With r²SCAN, we obtain for interstitial Zr (Zr_i) diffusion in hexagonal GeO2 (path: the lowest for long-range travel along one line, charge +4) (remark: a rival form or path lies close; not checked against measurements) a migration barrier at a hydrostatic volumetric strain of -1.5% of 0.930 eV, a migration barrier at a hydrostatic volumetric strain of +1.5% of 0.899 eV, an activation energy for migration under -2% biaxial strain in the (001) plane of 1.012 eV, an activation energy for migration under +2% biaxial strain in the (001) plane of 0.798 eV, a migration energy at -1% strain under uniaxial stress along [100], most favorable orientation of 0.910 eV and a migration energy at +1% strain under uniaxial stress along [100], most favorable orientation of 0.888 eV.